Q: What does PBEsol give for monoclinic ordered Ga0.8Al0.2As0.1P0.1Sb0.8 [Cm]?
A: The DOS near E_F (about ±0.4 eV) is 0.052 states/eV per atom and the alloy formation enthalpy from the R3m parent compounds Ga4AlAsSb4 and Ga4AlPSb4 is -0.420 meV/atom.

Task: estimate the LDA result for a substitutional oxygen impurity at the nitrogen site (next to 2 Hf and 4 Ti) in tetragonal ordered Hf0.75Ti0.25N [P4/mmm] (1 out of 16).
Answer: DOS near E_F (about ±0.4 eV) 0.354 states/eV per atom

Task: estimate the TM result for tetragonal Ba2IrO4 [I4/mmm].
Answer: DOS near E_F (about ±0.4 eV) 0.482 states/eV per atom

Task: estimate the r²SCAN+SOC result for a substitutional lead impurity at the gallium site (site 2 of 3) in orthorhombic Mg2NiGa8 [Cmmm] (1 out of 24).
Answer: DOS near E_F (about ±0.4 eV) 0.349 states/eV per atom

Task: estimate the HSE06 result for orthorhombic Y5Ir2Sb [Fmmm].
Answer: DOS near E_F (about ±0.4 eV) 0.662 states/eV per atom

Q: What does PBEsol give for a neutral Fe-on-Ni antisite (site 3 of 3) in FePd2Ni5 [Pbam] (32-atom cell)?
A: The DOS near E_F (about ±0.4 eV) is 1.142 states/eV per atom, the DOS spin polarization near E_F is -53.54 %, the total magnetic moment per cell is 29.16 Bohr magnetons and the highest spin moment of any atom is 2.955 Bohr magnetons.

Q: What does optB86b-vdW give for the neutral titanium vacancy in orthorhombic TiTaCo2Al4 [Pmm2] (cell size N_atoms = 32)?
A: The DOS near E_F (about ±0.4 eV) is 0.620 states/eV per atom.

Task: estimate the HSE06 result for a substitutional niobium impurity at the zirconium site in rhombohedral YZrN2 [R-3m] (1 out of 7).
Answer: DOS near E_F (about ±0.4 eV) 0.179 states/eV per atom